DFT results

## Ca-Sn codoped zincblende AlN with 4.17% and 4.17% of the cations replaced, respectively, cell and ions relaxed to zero stress, single Al44Ca2Sn2N48 SQS cell
r2SCAN+rVV10 results
effective coordination number (ECN) of Al: 4.0
mean interatomic distance from Al to its bonded neighbors: 1.897 Å
effective coordination number (ECN) of Sn: 4.0
mean interatomic distance from Sn to its bonded neighbors: 2.049 Å
effective coordination number (ECN) of Ca: 4.0
mean interatomic distance from Ca to its bonded neighbors: 2.210 Å

## layered hexagonal (held flat) Al0.67Sc0.33N with Hf on 2.08% of the cation sites and C on 2.08% of the anion sites, stress-free, one quasi-random Al31Sc16HfCN47 cell
r2SCAN+rVV10 results
effective coordination number (ECN) of Al: 4.5
mean interatomic distance from Al to its bonded neighbors: 1.981 Å
effective coordination number (ECN) of Sc: 4.8
mean interatomic distance from Sc to its bonded neighbors: 2.112 Å
effective coordination number (ECN) of Hf: 4.9
mean interatomic distance from Hf to its bonded neighbors: 2.086 Å